DFT results

1. Cu3Au-type Ni3Mn, +2% uniaxial strain along [001], other dimensions held: TM magnetic moment 1.3 μB per atom; vs experimental value: unstrained Ni3Mn (Cu3Au type, Pm-3m): saturation moment per atom 1.1 μB (0 K, ordered state)
2. Cd5S2Se3 in R-3m: DFT (PBEsol) atomic volume 21 Å³ per atom
3. PtRhCaO6 in P312: SCAN+rVV10 atomic volume 13 Å³ per atom
4. Ba4Zn3AgGe4 in I-42m: optB88-vdW calculated band gap 0.0 eV